amorphous InGaZnO_x (In/Ga/Zn molar ratio 2/1/3), 90 O atoms, defect-free, quenched sample 2 by HSE06 on r2SCAN geometries (remark: such values missed their lab check; a learned potential made the glass) -> mean size of the quadrupole coupling C_Q of ¹⁷O (over all) 3.33 MHz, mean size of the quadrupole coupling C_Q of ¹⁷O (over the 27 bonded to 3 metals) 4.48 MHz, mean size of the quadrupole coupling C_Q of ¹⁷O (over the 63 bonded to 4 metals) 2.84 MHz
adsorbate-free W (110) facet, C atom (bonded to H, C and S, and to W of the surface; one of 2 alike) of intact adsorbed thiophene, coverage 0.88 per nm² by r2SCAN ΔSCF on r2SCAN+rVV10 geometries (remark: not checked against measurements; at best metastable, as a reacted form is lower) -> core-level C 1s binding-energy shift (relative to C bonded to H, C and S in gaseous thiophene, after adding the adsorbate-free surface's work function) -1.69 eV, initial-state part of the C 1s shift (relative to C bonded to H, C and S in gaseous thiophene, after adding the adsorbate-free surface's work function) 1.16 eV, final-state (screening) part of the C 1s shift (relative to C bonded to H, C and S in gaseous thiophene, after adding the adsorbate-free surface's work function) -2.85 eV
Al (Fm-3m), Ti-P pair (Ti on Al's site and P on Al's site), 108-site supercell, 4.66 Å apart, on lattice sites 4.88 Å apart, sharing 2 host neighbours by RPBE on rescaled r2SCAN geometries (remark: the same calculation in r2SCAN missed its lab check on indium's pairs in Cu and Ag; takes r2SCAN's k-mesh correction, which is too large for this functional) -> binding energy (positive if they attract) 0.052 eV
Hf0.5Zr0.5O2:Y (Pca2₁, 6.25% cation-site substitution, 1.56% of O sites vacant for charge balance), stress-free, one quasi-random Hf15Zr15Y2O63 cell by hybrid DFT (HSE06) (remark: not checked against measurements) -> mean optical permittivity 4.48
a-SiO2 with an OH site density of 4.1 sites/nm², reaction O-H* + MoO2Cl2 → O-MoO2Cl* + HCl at a full inhibitor layer of aniline (bound by aniline + OH* → C6H6N* + H2O; 3.4 per nm²), less one molecule per cell,, 1.45 nm² cell, gas at 10 Pa by transition-state theory on optB88-vdW//r2SCAN+rVV10 (remark: not checked against measurements; one patch of a glass that a learned potential made; the slab has a lower form; with estimated vibrations) -> Arrhenius activation energy of the reaction from the adsorbed state (400 °C) 0.96 eV, log10 of the rate constant of the reaction from the adsorbed state in s⁻¹ (400 °C) 6.1, log10 of the reverse rate constant in s⁻¹ (400 °C) 9.9, log10 of the reaction probability per collision (400 °C) -6.2
amorphous Ga-Zn oxide (Ga:Zn = 1:5), Zn atom (bonded to 4 O; 3.68 Å from the defect) at interstitial H (charge +1; as a hydroxyl; nearest metals Ga at 2.3 Å, Zn at 2.6 Å, Ga at 2.7 Å, Zn at 2.9 Å and Zn at 3.1 Å) by LAK on r2SCAN geometries (remark: such values missed their lab check; a learned potential made the glass) -> quadrupole coupling C_Q of ⁶⁷Zn -26.1 MHz
gas-phase reaction HfCp(NMe2)3 → Hf(NMe2)3 + Cp by ωB97M(2)//PBE0-D3(BJ) (remark: not checked against measurements) -> bond dissociation enthalpy at 298 K 439.6 kJ/mol
clean (110) surface of InAs, reaction SiMe3(NMe2) → SiMe3* + NMe2* (dissociative adsorption), 1.57 nm² cell by rev-vdW-DF2//r2SCAN+rVV10 (remark: r2SCAN+rVV10 missed its lab check on barriers) -> activation barrier (from the adsorbed state) 1.54 eV, transition-state energy (relative to the separated reactants) 0.66 eV, reverse barrier 0.77 eV, overall barrier (largest rise from any state to a later one) 1.54 eV